Crystal & Space group & System & Functional & Remark & E$_{form}$ [eV] \\
\hline
C15 YbNi$_{2}$ & - & neutral Ni-on-Yb antisite (NiYb), ytterbium-rich, 24 atoms/cell & PET-OMat-S (machine-learned potential) & - & 1.80 \\
Ba$_{3}$Ru$_{2}$NiO$_{9}$ & P$\bar{3}$m1 & neutral Ni-on-Ru antisite (NiRu), relative to the pure elements, supercell of 30 atoms & PBEsol & not the ground state; doubtful & 1.28 \\
ordered ZnS$_{0.5}$Se$_{0.5}$ & Cm & neutral Zn-site vacancy (VZn) (site 2 of 6), relative to the pure elements, supercell of 24 atoms & WC & doubtful: it includes the strain energy of another functional's geometry & 3.02 \\
IrGeSe & P$\bar{1}$ & neutral Se-site vacancy (VSe), relative to the pure elements, supercell of 36 atoms & PBEsol & - & 3.68 \\
CsMg$_{2}$Zn$_{2}$As$_{3}$ & Pmmm & neutral As self-interstitial (As$_{\mathrm{i}}$), relative to the pure elements, supercell of 32 atoms & LDA & doubtful: it includes the strain energy of another functional's geometry & 1.32 \\
ordered Hf$_{1.5}$Ti$_{0.5}$Pd & P4mm & neutral Pd-site vacancy (VPd) (8-fold site), relative to the pure elements, supercell of 24 atoms & SOGGA & doubtful: it includes the strain energy of another functional's geometry & 2.70 \\
CaCoGa$_{4}$ & Pmma & neutral Ga-on-Ca antisite (GaCa), relative to the pure elements, supercell of 24 atoms & r2SCAN & - & 2.33 \\
Ga$_{2}$Sn$_{2}$Bi & I4/mmm & neutral Ga self-interstitial (Ga$_{\mathrm{i}}$), relative to the pure elements, supercell of 25 atoms & MACE-MPA-0 (machine-learned potential) & - & 0.09 \\
LaScNiP$_{2}$ & P6$_{3}$mc & neutral La-site vacancy (VLa), relative to the pure elements, supercell of 30 atoms & PBEsol & - & 5.45 \\
ZnGaAlSe$_{3}$Te & P1 & neutral Se-site vacancy (VSe) (site 1 of 3), relative to the pure elements, supercell of 35 atoms & r2SCAN & - & 3.10 \\
Hf$_{3}$C$_{2}$Sn MAX phase & - & neutral C-site vacancy (VC), relative to the pure elements, supercell of 36 atoms & r2SCAN+SOC & doubtful: it includes the strain energy of another functional's geometry & 3.27 \\
MgGa2Al2 & I4/mmm & neutral Mg vacancy, 45-atom cell, from the pure elements & r2SCAN & - & 0.51 \\